[DFT-r2SCAN] orthorhombic In3Zr2 (Fdd2): g(E_F) = 0.43 per eV per atom
[r2SCAN+rVV10] La5SbSe4 (I4/mmm): principal component of the electric field gradient at the antimony site = 3.06 ×10²¹ V/m², electric field gradient asymmetry η at the antimony nucleus = 0.00, size of the Sb NMR quadrupolar coupling C_Q = 40.1 MHz, highest-frequency Sb NQR line = 12.0 MHz
[DFT-r2SCAN] hexagonal Co3VNb2 (P63/mmc): average volume per atom = 13.2 A^3/atom
[r2SCAN+U] orthorhombic V2MnO5 (Cmcm): bulk modulus K = 166 GPa